Simulation summary

Task: estimate the DFT (LDA) result for LiIrSe2 (space group R-3m).
Answer: calculated Eg 0.7 eV